First-principles data

- Co₃NiAg₂Sb₈ in Cm: HSE06 V/N 20.1 Å3/atom
- Co₂FeNi₆ in P1̄: PBEsol V/N 10.5 Å3/atom
- Ni4Ag5 in I4/mmm: EAM (force field) V/N 14.9 Å3/atom
- HPN₂ in P2₁2₁2₁: r²SCAN V/N 9.7 Å3/atom
- YGeS in P4/nmm: r2SCAN+D3(BJ) V/N 20.6 Å3/atom
- MgCN₂ in R3̄m: HSE06 V/N 10.9 Å3/atom
- Zr₃NbTi₂Ge₄ in Amm2: r²SCAN V/N 17.9 Å3/atom
- Au₂Cu₃ in Immm: MACE-MPA-0 (machine-learned potential) V/N 14.6 Å3/atom